- Ti4W (I4/m): rev-vdW-DF2 density of states N(E) averaged over approximately EF ± 0.2 eV 1.611 states/eV per atom
- ScHf₃Nb₂ (P6̄2m): r²SCAN density of states N(E) averaged over approximately EF ± 0.2 eV 1.137 states/eV per atom, direction-averaged Drude plasma frequency 2.695 eV, intraband plasma frequency ωp (E ∥ ab) 2.657 eV, Drude plasma energy ħω_p along the c axis 2.768 eV, orientation-averaged ρλ product 16.13 10⁻¹⁶ Ω m², bulk resistivity × MFP, basal plane 17.27 10⁻¹⁶ Ω m²